tetragonal Al4AsP3O16 (I-4) by MACE-MPA-0+D3(BJ) (machine-learned potential) => isotropic shear modulus μ (Hill approximation) 20.41 GPa, Young's modulus E in the Hill approximation 45.26 GPa, single-crystal elastic constant C11 38.13 GPa, single-crystal elastic constant C12 -1.35 GPa, single-crystal elastic constant C13 13.69 GPa, single-crystal elastic constant C33 57.31 GPa
monoclinic ordered BiSbS1.5Te1.5 (Cm), 2D sheet, 1 layer by PBE+D3(BJ) => formation energy from the elements -0.20 eV per atom
monoclinic ordered Sb2Se0.25S2.75 (Pm) by r2SCAN+D3(BJ) => hole eff. mass (directional harmonic avg.) 0.855 m₀
rhombohedral ordered In0.5Ga0.5S0.5Se0.5 (R3m), Cl replacing S (Cl_S) (next to 3 In), 1 in 8 by DFT-LDA (remark: doubtful: the moment doesn't fit the electron count, so bands are partly filled on this k-mesh) => total spin moment ms of the cell 0.555 μB, largest on-site spin moment 0.092 μB
orthorhombic HfTaNbC3 (hafnium tantalum niobium carbide) (Imm2), neutral Hf vacancy (V_Hf), 30-atom cell by r2SCAN meta-GGA => mean radial shift ⟨Δr⟩ of the defect's first neighbours (negative if inward) 0.046 Å, maximum change in position of a host atom 0.127 Å
rhombohedral Al3BAs4 (R3m), neutral As vacancy (V_As) (site 4 of 4), 32-atom cell, from the pure elements by rSCAN (remark: doubtful: it includes the strain energy of another functional's geometry) => E_form 4.19 eV
monoclinic SrHfZn4Sb4 (strontium hafnium zinc antimonide) (P2/m) by GGA-PBE => density of states within about 0.4 eV of the Fermi energy 0.369 states/eV per atom
tetragonal ScVSi2S2 (P4mm) by GGA-PBE => lattice parameter a 3.455 Å, unit-cell parameter c 7.775 Å
WMoO6 (Pmc21), sheet, 2 layers by RPBE (remark: doubtful) => VBM depth below vacuum 8.64 eV
rock-salt tin selenide(110) (Fm-3m), 10.5 Å film by rev-vdW-DF2 (remark: doubtful) => workfunction 4.35 eV; vs lab value: SnSe (Pnma): work function = 3.9 eV
MgZn3Sn2Si2N8 (C2) by PET-MAD-S 1.6 (machine-learned potential) => K0 166 GPa
rhombohedral ordered Mg0.5Zn0.5O(11-20) (R3m), 4.9 Å film by DFT-LDA => VBM depth below vacuum 5.76 eV